Simulation summary

With PW91, we obtain for the (111) surface of PdPt3 (Pm-3m) (11.4 Å film) a calculated band gap of 0.00 eV.
With DFT (PBE), we obtain for TaNb2Co3Ge2Si (Amm2) a net magnetic moment of 0.17 μB per atom.
Calculations on neutral sulfur on the molybdenum site (S_Mo) (site 4 of 4) in ordered MoS₁.₂₅Se₀.₇₅ (P3m1, #156) (36-atom cell, from the pure elements) with PBE+D3(BJ) yield a formation energy of 5.60 eV.
With optB88-vdW, we obtain for BaAg₂Ga(112̄0) surface (R3̄m, #166) (6.9 Å film) (remark: doubtful: it includes the strain energy of another functional's geometry) a surface energy of 0.78 J/m².
Calculations on PbHgSe₂ (R3m, #160) with DFT (LDA) yield a volume of 30.2 Å³ per atom.
With DFT (PBE), we obtain for ordered Hf₀.₅Zr₀.₅O₂(010) surface (Pmmn, #59) (5.4 Å film) (remark: doubtful: it includes the strain energy of another functional's geometry) a surface energy of 1.68 J/m².
With DFT (LDA), we obtain for tellurium-site bromine (Br_Te) (4-fold site) in a sheet of LaTe₃ (lanthanum tritelluride) (1 in 24) a substitution energy of -2.19 eV.
With PET-OMat-S+D3(BJ) (machine-learned potential), we obtain for ordered Hf₀.₅Zr₀.₅Se₂ (P2/m, #10) a shear modulus (Hill average) of 28.85 GPa, a Young's modulus (Hill average) of 70.07 GPa, an energy of mixing from HfSe2 and ZrSe2 in the P-3m1 structure of 0.593 meV/atom and a Poisson's ratio (Hill average) of 0.214.
With HSEsol, we obtain for ordered Si₀.₅Ge₀.₂₅Sn₀.₂₅(112̄0) surface (P3m1, #156) (10.3 Å film, hydrogen-capped) a calculated smallest direct gap of 1.936 eV.
With DFT (r2SCAN), we obtain for CuAu-ordered Ga2SbAs (P-4m2) (remark: doubtful: it includes the strain energy of another functional's geometry) an energy of mixing from GaSb and GaAs in the F-43m structure of 34.13 meV/atom.
Calculations on strontium-site lanthanum (La_Sr) in a sheet of Sr₂CuO₂I₂ (25% La) with DFT (PBEsol) yield a density of states within about 0.4 eV of the Fermi level of 0.088 states/eV per atom.
Calculations on SnSi₅ (Imm2, #44) with DFT (r2SCAN) yield a lattice constant a of 3.968 Å, a lattice constant b of 11.91 Å and a lattice constant c of 5.635 Å.